Calculated properties

## amorphous In-Ga-Zn oxide (In:Ga:Zn = 2:3:1), Ga atom (bonded to 4 O at 1.81 to 1.87 Å), defect-free, quenched sample 8
HSE06 on r2SCAN geometries results
remark: such values missed their lab check; a learned potential made the glass
⁷¹Ga QCC (C_Q): -11.5 MHz

## 2H-WS₂ (P63/mmc) containing 2.3×10²¹ cm⁻³ substitutional Te_S defects (6.25% of S sites), bulk layered crystal, periodic array of neutral dopants, at the undoped r2SCAN+rVV10 lattice, no spin-orbit coupling
HSE06 on r2SCAN+rVV10 geometries results
remark: not checked against measurements
energy shift of the top of the valence band on doping, with the cores of the host atoms lined up: 0.054 eV
Bloch spectral weight of the VB edge: 96 %
proportion of the VBM wavefunction residing on Te: 1.5 %
host-core-aligned shift of the conduction band minimum (CBM) with doping: -0.078 eV
unfolded spectral weight of the conduction band minimum: 94 %
fraction of the conduction band edge state on tellurium: 4.9 %

## non-crystalline GaF₃, ligand transfer F* + Hacac → acac* + HF, which hands acac to a top Ga atom (originally bonded to 5 F), 1.39 nm² cell
rev-vdW-DF2//r2SCAN+rVV10 results
remark: r2SCAN+rVV10 missed its lab check on barriers; a lower path may exist; one site of one small amorphous model; other bonds change too; the product has a lower form
overall energy barrier, desorption included (largest energy rise from any state to any later state): 1.47 eV

## the reaction SiH2I2* → SiHI2* + H* on Si-terminated CoSi2(111) precovered with 6.3 CH2CHCH2 per nm², 1.12 nm² cell
RPBE//rev-vdW-DF2 results
remark: the surface itself rearranges; the layer rearranges into a higher form than its reference, and a lower one may exist; the search may have missed a lower arrangement of the layer; the barrier may be too low, as DFT didn't follow the whole path; the reactant is unbound in this method, so this means little
forward activation barrier from the adsorbed reactant: 2.61 eV

## an O vacancy with added NH near the interface of SiO2 on the polar faces of 4H-SiC, 0.9 Å into the amorphous SiO2 from interface 1, the Si face, (0001), of 4H-SiC against SiO2
r2SCAN results
remark: one site in one model; this method missed its lab check
relaxed N-H bond length, charge 0: 1.017 Å
harmonic-approximation N-H stretch wavenumber ν̃ at q = 0: 3460 1/cm
anharmonic ν(N-H), q = 0: 3302 1/cm
harmonic N–D stretching frequency, charge state 0: 2528 1/cm
anharmonic N-D LVM wavenumber, q = 0: 2444 1/cm

## magnesium- and silicon-codoped wurtzite AlN, with 16.7% and 16.7% of cation sites occupied, respectively, (0001) film at -1% biaxial strain, one quasi-random Al32Mg8Si8N48 cell, lowest unconstrained path found for polarization reversal in 48 formula units
HSE06 on r2SCAN+rVV10 geometries results
calculated bandgap (at the transition state): 4.29 eV

## the reaction H2O* → OH* + H* on Mo(110) precovered with 1.8 CH2CHCHCH2 per nm², 1.12 nm² cell
harmonic transition-state theory on r2SCAN+rVV10//rev-vdW-DF2 results
remark: the same calculation in rev-vdW-DF2 missed its lab check on clean surfaces' barriers; the layer has a lower arrangement that the search missed; any barrier to entering the layer is left out
log₁₀ of the reaction probability per gas-surface collision at 300 °C, without blocking by the layer: 0.0

## gaseous YCp3, name: tris(cyclopentadienyl)yttrium
G0W0@ωB97X-D3(BJ)//ωB97X-D3(BJ) results
remark: not checked against measurements
binding energy of occupied level 7, counted from the highest, with levels of like energy grouped: 13.4 eV
binding energy of occupied level 8, counted from the highest, with levels of like energy grouped: 13.5 eV
binding energy of occupied level 9, counted from the highest, with levels of like energy grouped: 17.0 eV
binding energy of occupied level 10, counted from the highest, with levels of like energy grouped: 17.4 eV
binding energy of occupied level 11, counted from the highest, with levels of like energy grouped: 17.7 eV
binding energy of occupied level 12, counted from the highest, with levels of like energy grouped: 17.9 eV

## Li dopant on the Al sublattice at the (101̄0)-plane 180° domain wall in wurtzite AlN, the zigzag inversion boundary IDB*, charge -2, one defect per 185 Å² of wall
HSE06 on r2SCAN+rVV10 geometries results
remark: not checked against measurements; uncorrected for its images' field, which can attract the wall
defect binding energy at the domain wall, where positive values favour binding: 0.267 eV
absolute domain-to-domain energy difference of the defect: 0.000 eV

## amorphous indium gallium oxide with an atomic In:Ga ratio of 3:1, In atom (bonded to 5 O; 2.68 Å from the defect) at interstitial H (charge +1; as a hydroxyl; nearest metals In at 2.7 Å, In at 2.7 Å, In at 2.8 Å, In at 2.9 Å and In at 3.0 Å)
LAK on r2SCAN geometries results
remark: such values missed their lab check, which had only other elements; a learned potential made the glass; includes a lasting rearrangement of the glass
nuclear quadrupole interaction constant C_Q(¹¹⁵In): 181 MHz

## HF₂⁻/NH₄⁺ etching of the Ge-H bond of the GeH₂(SiH₃)-H cluster (model for SiGe) in water, 3 further explicit waters, etchant at 1 mol/L, its parts already together, direct path with no adduct
r2SCAN-D4/SMD//B3LYP-D4 results
remark: this method missed its lab check; the change with temperature is unreliable; ωB97M-V's barriers for Ge and SiGe are far above those from measured etch rates
log10 of the per-bond transition state theory rate in s⁻¹ at 80 °C with 1 M preformed etchant complex: -6.2

## interstitial C at the Σ3 (111)[11̄0] STGB in fluorite NiSi₂, one solute atom per 0.88 nm²
r2SCAN results
remark: not checked against measurements
minimum segregation energy over all sites, referenced to an interstitial site in bulk NiSi₂ (negative = attractive): -1.35 eV

## amorphous Si₂N₂O with surface densities of 1.7 NH₂, 3.4 OH and 3.4 NH per nm², surface O atom (bonded to H and Si, and to Ga of the adsorbate; donating an H bond to N; 0.9 Å below the adsorbate-free surface's top heavy atom) beside intact adsorbed GaMe3, coverage 0.85 per nm²
r2SCAN+rVV10 results
remark: one small patch, and a learned potential made the glass; the surface is metastable, as it has a lower form
bonded O–H distance: 0.98 Å
bonded O–Si distance: 1.67 Å
O–Ga bond length to the adsorbate: 2.16 Å
H···N distance of the donated hydrogen bond: 2.10 Å

## F/Al(110) at a coverage of 13.3 atoms/nm², recoil ejection of AlF from the surface, kick along the outward normal to the group AlF as a whole with ligands that it shared with its neighbours, which has 1 Al-Al, 5 Al-F and 1 F-Al bonds to the surface and whose Al lies 2.37 Å below the highest atom, 0.90 nm² cell at 0 K
r2SCAN+rVV10 on r2SCAN geometries results
remark: the same calculation in r2SCAN missed its lab check on differences between elements' cohesive energies
unrelaxed binding energy of AlF (cost of removal as a neutral unit, all atoms fixed): 8.37 eV

## SrF2(111), ligand transfer F* + AlCl(CH3)2 → CH3* + AlFCl(CH3), which hands CH3 to a top Sr atom (originally bonded to 7 F), 1.29 nm² cell
RPBE//r2SCAN+rVV10 results
remark: not checked against measurements
reactant adsorption energy before reaction (negative means binding): -0.79 eV
reaction energy at infinite separation of both reactants and products: 1.33 eV
ΔE_rxn (separated reactants → adsorbed products, before desorption): 0.33 eV
E_des(product): 1.00 eV

## cubic PtAl₂ (space group Fm3̄m, No. 225), I bound to the Al vacancy
RPBE on rescaled r2SCAN geometries results
remark: not checked against measurements; the lowest interstitial has a host atom off its site, which may take a high barrier to reach; in the undisturbed crystal it would dissolve less, bind to vacancies much more strongly and perhaps move faster
log10 of the vacancy concentration per host atom required to trap 50% of the I at 100 °C: -18.7
log10 of the vacancy concentration per host atom required to trap 50% of the I at 400 °C: -10.1
log10 of the vacancy concentration per host atom required to trap 50% of the I at 800 °C: -6.1

## cation-codoped polar orthorhombic HfO₂ containing Sr (6.25% of cation sites) and W (6.25% of cation sites), stress-free, one quasi-random Hf28Sr2W2O64 cell, single domain, axis 1 the long one and 3 along the polarization as counted from fluorite
PBEsol results
remark: not checked against measurements
piezoelectric charge constant d33: -2.4 pm/V
piezoelectric charge constant d31: -4.7 pm/V
piezoelectric charge constant d32: -1.5 pm/V
piezoelectric charge constant d15: -3.1 pm/V
piezoelectric charge constant d24: 8.5 pm/V
effective thin-film piezoelectric constant d33,f, clamped in plane, along c: -4.30 pm/V

## the reaction SiH2Cl2* → SiHCl2* + H* on Si-terminated NbSi2(10-12) precovered with 9.1 Cl per nm², 1.53 nm² cell
RPBE//rev-vdW-DF2 results
remark: the surface itself rearranges; the layer rearranges into a higher form than its reference, and a lower one may exist; the layer rearranges into a lower form than its reference; the layer has a lower arrangement that the search missed; counts from the reactant's rearranged layer; the top may be too high, as its layer is in a higher form than the reactant's; the search may have missed a lower arrangement of the layer; may include a further rebuilding of the surface; the barrier may be far too high, as the top wasn't joined to the reactant; no saddle, as the path falls straight to the products
ΔE from the separately adsorbed products to the top of the proposed path: 1.58 eV

## Ge vacancy near the SiO₂/strained Si₀.₇₅Ge₀.₂₅(110) interface (in-plane lattice parameter of Si), 2.9 Å into the Si0.75Ge0.25 from interface 1, at a site bonded to 1 Ge + 3 Si
HSE06 results
remark: one site in one model
spin-only total magnetic moment of the supercell, charge state +1: 1 μ_B
shortest Si-Ge distance across the vacancy in charge state +1: 2.83 Å
Hirshfeld spin population of the most spin-polarized atom, Si, charge state +1: 0.38 μ_B

## NiCl2 adsorbed on Ni(111)
optB88-vdW//rev-vdW-DF2 results
remark: the same calculation in rev-vdW-DF2 missed its lab check
adsorption energy E_ads (negative = bound): -3.14 eV
formation energy referenced to solid Ni and gas-phase HCl and H₂: -1.87 eV

## amorphous Al2O3 on amorphous In3GaZn2O8, O atom (bonded to 3 Al at 1.75 to 1.86 Å; 2.6 Å from the defect's centre; 4.9 Å into the amorphous Al2O3 from the interface) at an O vacancy with added H (charge +3; 4.7 Å into the amorphous Al2O3 from the interface) in a stack
PBEsol ΔSCF on HSE06 geometries results
remark: atoms' shifts narrowly missed their lab check; one small model of the interface; includes a wider rearrangement of the stack; atoms move off their sites; the passivant doesn't stay bonded at the defect
O 1s CLS vs. mean BE inside defect-free a-Al₂O₃: 1.33 eV
initial-state contribution to the O 1s core-level shift relative to the mean line position inside defect-free amorphous Al₂O₃: 1.25 eV
final-state shift ΔE_FS(O 1s) vs. the mean line inside a-Al₂O₃ without the defect: 0.08 eV

## NiAl (space group Pm-3m), Os migration by the vacancy mechanism, starting from Os on Al's site and a vacancy of Al, whose lowest pair has Os moved to Ni's site
r2SCAN results
remark: not checked against measurements; a lower, disordered structure isn't counted
vacancy–solute binding energy, positive for attraction: 0.44 eV

## InP, C–C complex (C_{P}–C_{P}), charge +2, Cs symmetry, local vibrational mode: the highest of 5, mainly a stretch of C-C
r2SCAN results
E_kin(atom)/E_kin(mode) for the other of the two C atoms in the defect: 0.51
mode kinetic energy fraction on one of the two defect C atoms: 0.49
displacement angle θ relative to ⟨110⟩ (other C of the two in the defect): 8 deg

## cubic CoSi (space group P2₁3, No. 198), free-standing (100) slab, 1.1 nm thick,, 20 atomic layers, both faces Co/Si-terminated and cut 0.87 Å above the next Co/Si layer, with 5.2 Cl atoms/nm² adsorbed in an ordered layer on the top face, 300 K, current along the less conductive in-plane <100> axis
r2SCAN results
remark: not checked against measurements; magnetic here, unlike the bulk, perhaps spuriously; functionals differ widely on its moments
ballistic electrical conductance per unit transverse length: 1.94 G₀/nm
G_ballistic/A: 0.137 ×10¹⁵ S/m²
Sharvin conductance per unit area relative to the bulk value: 2.08
fraction of bulk conductivity at the same constant scattering time: 1.85
relative contribution of the higher-conductance spin channel to the ballistic conductance: 52 %
ballistic conductance normalized to the clean-film value in the same crystallographic direction: 0.833